{"formula": "calcium-ferrite-type CaGa2O4", "sg": "Pnma", "xc": "r2SCAN meta-GGA", "calculated density [g/cm^3]": 5.61, "energy above the convex hull of competing phases [meV per atom]": 0, "cohesive energy Ec [eV/atom]": 5.16}